Simulation summary

Task: estimate the r²SCAN result for wolframite-type scandium orthoniobate.
Answer: average volume per atom 11.7 Å³/atom

Q: What does HSE06 give for GeTiO3 (R-3)?
A: The computed smallest valence-to-conduction band gap at the same k-point is 2.346 eV.

Task: estimate the PBE result for ordered Sn0.5Si2.5C (Amm2) (remark: doubtful: the average over energy may be far from the value at the Fermi level itself, and can even change the other way).
Answer: electronic density of states near the Fermi level (within about 0.4 eV) 0.218 states/eV per atom

Q: What does PBE give for a (010)-oriented surface of BaNCSCl (P2_1/m) (9.1 Å thick film)?
A: The computed energy band gap is 3.99 eV.

Q: What does PBE give for the (010) surface of Pt2NiCd (C2/m) (4.1 Å film)?
A: The E_vac − E_F is 4.59 eV.

Q: What does PBE give for a (0001)-oriented surface of trilithium bismuthide (P6_3/mmc) (16.9 Å thick film)?
A: The CBM depth below vacuum is 2.41 eV.

Q: What does SCC-DFTB (tight binding) give for the (111) surface of Ag (Fm-3m) (9.4 Å film)?
A: The electronic density of states near the Fermi level (within about 0.2 eV) is 0.361 states/eV per atom.

Q: What does vdW-DF give for the (110) surface of CsCl-type CoSi (Pm-3m) (7.8 Å film)?
A: The electronic density of states near the Fermi level (within about 0.2 eV) is 0.681 states/eV per atom, the degree of spin polarisation around E_F is 0.54 % and the largest local spin magnetic moment μ_spin is 0.229 μB.